1. LiMgAs [F-43m], (110) surface, 11.0 Å film: HSE06@PBE ionisation energy 5.0 eV
2. BN [P6̄m2, hexagonal]: rev-vdW-DF2 a-axis length 2.511 Å, unit cell dimension c 6.480 Å [measured: a = 2.504, c = 6.661 Å (α, hexagonal)]
3. Ga₂TeSe [R3m, rhombohedral], Bi_Te center, under -1% of biaxial strain in the (0001) plane (on the ordered crystal's own axes), 1 in 7: PBE+D3(BJ) a-axis length 3.899 Å, unit cell dimension c 24.40 Å, average bond length at the dopant site (3 nearest neighbors) 2.691 Å, atomic volume change ΔΩ/Ω0 -0.380 %
4. hafnium zirconium selenide Hf₃ZrSe₈ [P2/m, monoclinic]: r2SCAN+rVV10 (remark: doubtful: it includes the strain energy of another functional's geometry) ΔEf -1.6 eV atom⁻¹
5. Ge₃Si₇ [Cm, monoclinic]: HSE06 hybrid DFT calculated widest DOS gap near the Fermi level EF 1.091 eV, calculated HOMO-LUMO gap 1.091 eV [measured: Si0.70Ge0.30 (alloy, amorphous): optical gap 1.5 eV (film, hydrogenated (a-Si1-xGex:H))]
6. yttrium scandium nitride YSc₄N₅ [C2/m, monoclinic], (100)-oriented surface, 14.1 Å film: MACE-MPA-0 (machine-learned potential) surface energy γ 2.6 J m⁻²
7. Cd₂SnGeO₆ [R3, rhombohedral], In_Ge center, 1 in 4: GGA-PBEsol calculated widest DOS gap near the Fermi level EF 0.848 eV, calculated HOMO-LUMO gap 0.000 eV
8. LiBaF3 [Pm-3m]: GGA-PBE mean electronic dielectric constant ε∞ 2.588, static refractive index n(0) averaged over directions 1.609, birefringence Δn (ne − no) 0.000 [measured: refractive index 1.5 (at 589 nm)]
9. TiO₂-II [Pbcn, orthorhombic], V_Ti× center, 24-atom cell, O-rich: SevenNet-l3i5+D3(BJ) (machine-learned potential) ΔEf 5.9 eV
10. Fe₉Co₇ intermetallic [Pm3̄m, cubic], Mn_Fe center (next to 8 Fe), 11.1% Mn: WC average DOS within approximately ±0.4 eV of the Fermi level 0.739 states/eV per atom, spin polarization P close to the Fermi level -23.43 %, net μ_spin per cell 36.13 μ_B, largest single-site spin moment (m_max) 2.735 μ_B
11. hafnium zirconium carbide Hf₂ZrC₃ [Immm, orthorhombic], (001)-oriented surface, 19.5 Å film: MACE-MPA-0 (machine-learned potential) surface energy γ 3.3 J m⁻²
12. copper nickel titanium sulfide Cu₂NiTi₃S₈ [R3̄m, rhombohedral], Pd_Cu center, 1 in 4: GGA-PBEsol average DOS within approximately ±0.4 eV of the Fermi level 0.446 states/eV per atom, spin polarization P close to the Fermi level -0.18 %, net μ_spin per cell 1.014 μ_B, largest single-site spin moment (m_max) 0.630 μ_B
13. L12 MgAg₃(111) slab, 7.1 Å film: GGA-PBEsol mean nearest-neighbour (NN) spacing 2.871 Å, film thickness (nucleus to nucleus) 4.942 Å, smallest interatomic separation 2.866 Å
14. Mo₂SSe₃ [P3m1, trigonal], Se_Mo× center (next to 6 Se), 24-atom cell, from the pure elements: PBE+D3(BJ) ΔEf 5.3 eV
15. nickel tin antimonide Ni₃Sn₂Sb₂ [C2/m, monoclinic], (001)-oriented surface, 10.2 Å film: GGA-PBEsol surface energy γ 0.9 J m⁻²
16. MnFeNi intermetallic [P3m1, trigonal], Mn_Fe× center, 27-atom cell: GGA-PBEsol mean radial shift ⟨Δr⟩ of the defect's first neighbours (negative if inward) 0.002 Å, maximum host-atom displacement Δr_max 0.012 Å